{"compound": "FrRb2Ag3As2", "space_group": "R-3m, no. 166", "method": "PBEsol", "bulk modulus [GPa]": 24}
{"compound": "ZrV5N6", "space_group": "P-3m1, no. 164", "method": "PBEsol", "bulk modulus [GPa]": 324}
{"compound": "InScB2N4", "space_group": "I-42m", "method": "PBEsol", "bulk modulus [GPa]": 219}
{"compound": "RhNiAl2", "space_group": "Fm-3m, no. 225", "method": "r²SCAN", "bulk modulus [GPa]": 193}